First-principles data

crystal; system; functional; result
the second transition state in the aqueous cleavage of the Si-N bond of Si(OH)3-NHSiH3 (a cluster model of silicon nitride) by HF2⁻; "6 further explicit waters, etchant at 1 mol/L, associative path; at this point: Si-N breaks"; B3LYP-D4/C-PCM; "length of the Si–N bond to the leaving group 2.837 Å; imaginary frequency magnitude 54 cm-1"
the first transition state in the aqueous cleavage of the Si-N bond of Si(OSi(OH)3)(OH)2-NHSiH3 (a cluster model of nitride with silica on it) by H3PO4 with H3O⁺; "3 further explicit waters, etchant at 1 mol/L, its parts already together, associative path; at this point: Si-O forms"; B3LYP-D4/C-PCM; "length of the Si–N bond to the leaving group 1.870 Å; imaginary frequency magnitude 105 cm-1; Si···O distance for the bond being formed 2.422 Å; bond angle between the attacking and departing groups 178 degrees"
intermediate in the aqueous cleavage of the Si-N bond of SiF2-NH in the ring SiF2NH(SiH2NH) (a cluster model of silicon nitride) by OH⁻; "3 further explicit waters, etchant at 1 mol/L, associative path; at this point: adduct"; B3LYP-D4/C-PCM; "length of the Si–N bond to the leaving group 1.900 Å; interatomic distance between Si and O in the new bond 1.676 Å; entering group–reaction centre–leaving group bond angle 97 degrees"
TS1 of aqueous Si–N scission by OH⁻ with N(CH3)4⁺ in the SiN cluster model Si(NH2)(OH)2–N(SiH3)2; "3 further explicit waters, etchant at 1 mol/L, its parts already together, associative path; at this point: Si-O forms"; B3LYP-D4/C-PCM; "length of the Si–N bond to the leaving group 1.774 Å; imaginary frequency magnitude 170 cm-1; Si···O distance for the bond being formed 2.404 Å; bond angle between the attacking and departing groups 176 degrees"
Int2 of Si-N bond breaking in Si(OH)3-N(CH3)SiH3 by F⁻ in aqueous solution (cluster model of SiCN); "3 further explicit waters, etchant at 1 mol/L, associative path; at this point: adduct"; B3LYP-D4/C-PCM; "length of the Si–N bond to the leaving group 2.048 Å; interatomic distance between Si and F in the new bond 1.708 Å; entering group–reaction centre–leaving group bond angle 175 degrees"
intermediate no. 3 in the aqueous reaction of the H2PO4⁻ anion that cleaves the Si-N bond of Si(NHSiH3)(NH2)2-NHSiH3, a silicon-nitride cluster model; "3 further explicit waters, etchant at 1 mol/L, associative path; at this point: adduct"; B3LYP-D4/C-PCM; "length of the Si–N bond to the leaving group 2.012 Å; interatomic distance between Si and O in the new bond 1.651 Å; entering group–reaction centre–leaving group bond angle 86 degrees"
second TS of Si-N bond breaking in the Si₃N₄ model cluster SiH(OH)2-NHSiH3 by H3PO4 together with H3O⁺ in aqueous solution; "3 further explicit waters, etchant at 1 mol/L, its parts already together, associative path; at this point: Si-N breaks"; B3LYP-D4/C-PCM; "length of the Si–N bond to the leaving group 2.521 Å; imaginary frequency magnitude 75 cm-1"
the fourth transition state in the aqueous cleavage of the Si-N bond of SiF3-NHSiF3 (a cluster model of silicon nitride) by acid hydrolysis with H3O⁺; "3 further explicit waters, etchant at 1 mol/L, associative path; at this point: Si-N breaks"; B3LYP-D4/C-PCM; "length of the Si–N bond to the leaving group 2.293 Å; imaginary frequency magnitude 127 cm-1"
the first transition state in the aqueous cleavage of the Si-N bond of Si(NH2)2(OH)-N(SiH3)2 (a cluster model of silicon nitride) by HF2⁻ with NH4⁺; "3 further explicit waters, etchant at 1 mol/L, its parts already together, associative path; at this point: Si-F forms"; B3LYP-D4/C-PCM; "length of the Si–N bond to the leaving group 1.719 Å; imaginary frequency magnitude 110 cm-1; Si···F distance for the bond being formed 2.550 Å; bond angle between the attacking and departing groups 87 degrees"
first saddle point for aqueous HF/H3PO4 cleavage of the Si-N bond of Si(NHSiH3)(NH2)2-NH2, a cluster model of SiN_x, with HF as the etchant; "3 further explicit waters, etchant at 1 mol/L, its parts already together, associative path; at this point: Si-O forms"; B3LYP-D4/C-PCM; "length of the Si–N bond to the leaving group 1.820 Å; imaginary frequency magnitude 103 cm-1; Si···O distance for the bond being formed 2.406 Å; bond angle between the attacking and departing groups 74 degrees"
the sixth transition state in the aqueous cleavage of the Si-N bond of Si(NH2)F2-NHSiH3 (a cluster model of silicon nitride) by water (helped by NH3); "3 further explicit waters, etchant at 1 mol/L, associative path; at this point: Si-N breaks"; B3LYP-D4/C-PCM; "length of the Si–N bond to the leaving group 2.640 Å; imaginary frequency magnitude 103 cm-1"
first transition state in the aqueous cleavage of the Si-N bond of Si(NHSiH3)(OH)2-NHSiH3 (a cluster model of silicon nitride) by F⁻ with NH4⁺; "3 further explicit waters, etchant at 1 mol/L, its parts already together, associative path; at this point: Si-F forms"; B3LYP-D4/C-PCM; "length of the Si–N bond to the leaving group 1.718 Å; imaginary frequency magnitude 110 cm-1; Si···F distance for the bond being formed 2.278 Å; bond angle between the attacking and departing groups 83 degrees"